According to r2SCAN meta-GGA, orthorhombic InScLi₂Te₄ [Fdd2, #43] (remark: doubtful: the gap is so narrow that the bands may be inverted) has an electron effective mass m* of 0.15 mₑ. At the r2SCAN meta-GGA level, substitutional Cu on the Zn site in tetragonal ZnIr₉V₂ [P4/mmm, #123] (on 1 of 4 sublattice sites) shows a cell length a of 3.816 Å, a lattice constant c of 11.45 Å, an avg. dopant–NN distance (12 neighbors) of 2.715 Å and a ΔV/V (per-atom volumes) of -0.218 %. According to TM, a neutral Ar interstitial in tetragonal HfScSb [P4/nmm, #129] (24-atom simulation cell, with respect to the elemental phases) (remark: doubtful: it includes the strain energy of another functional's geometry) has a defect formation energy of 4.8 eV. At the r2SCAN+SOC level, the (110) surface of HfZrAg2 [P4mm] (7.3 Å film) shows an E_vac − EF of 4.2 eV.